Computed values

ωB97X-D3(BJ) predicts that the reactant complex of the gas-phase reaction Ru(tmm)(CO)2 + Si(OH)3(Si(OH)3) → Ru(Si(OH)3)2(tmm)(CO)2 (singlet; second reactant: a molecular model of an oxygen vacancy, which is an Si-Si bond; surface modeled: silica; tmm: trimethylenemethane) has an entropy at 298 K and 1 bar relative to the separated reactants of -199.1 J/(mol K), a Ru-O distance (additional bond between the two reactants) of 2.25 Å, a Ru-O Mayer bond order (additional bond between the two reactants) of 0.25 and a total Hirshfeld charge on the first reactant's atoms of -0.04 e.
r2SCAN on r2SCAN+rVV10 geometries gives a surface O atom (bonded to H and Si, and to Hf of the adsorbate; level with the adsorbate-free surface's top heavy atom) beside the adsorbed product of the step Hf-O-H* + LaCp3 → Hf-O-La(C5H5)2* + CpH (earlier: HfCl4 binds at O-H and loses Cl as HCl, then H2O replaces the grafted group's Cl with OH, releasing HCl (three times)) on α-cristobalite SiO2(101) with 4.9 single silanols per nm² (coverage 0.61 per nm²) (remark: the product may have lower forms) a Bader charge of O (ground state) of -1.47 e and a Bader charge of O (with the core hole, counting its charge) of -0.91 e.
harmonic transition-state theory on rev-vdW-DF2 gives the conversion of adsorbed MoO2Br2 and adsorbed SiI3 into adsorbed MoO2Br and adsorbed SiBrI3 on Si-terminated tetragonal MoSi2(112) (remark: this method missed its lab check on barriers; the surface itself rearranges; further bonds break past the saddle) a log10 of the backward rate constant in s⁻¹ (300 °C, per site at unit coverages) of 12.4.
transition-state theory on HSE06-D3(BJ)//r2SCAN+rVV10 predicts that the etch step HF(g) → F (on 1 Ga) + H (on 1 As) (HF splitting its H-F bond, starting over Ga and As) on bare (110)-oriented GaAs substrate (1.35 nm² surface cell) (remark: not checked against measurements) has a log10 of the rate of crossing the barrier in s⁻¹ (from the gas at 1 Torr, per free site, 250 °C) of 4.1, a log10 of the rate of crossing the barrier in s⁻¹ (from the gas at 1 Torr, per free site, 600 °C) of 3.6, a log10 of the rate constant of crossing the barrier in s⁻¹ (from the adsorbed state, 25 °C) of 7.1, a log10 of the rate constant of crossing the barrier in s⁻¹ (from the adsorbed state, 250 °C) of 9.3 and a log10 of the rate constant of crossing the barrier in s⁻¹ (from the adsorbed state, 600 °C) of 10.6.